We ran r2SCAN ΔSCF on In_Cd in CdTe (cadmium telluride) (charge +1, atom: Cd with 4 Te at 2.83 to 2.89 Å, 4.7 Å from the defect) (remark: such values missed their lab check, which had only other elements) and found that its EB(Cd 3d) − EB(Cd 3d, perfect crystal) is 0.29 eV, its Cd 3d BE shift due to initial-state effects, relative to the perfect lattice is 0.30 eV and its final-state contribution to the Cd 3d core-level shift relative to the perfect crystal is -0.01 eV.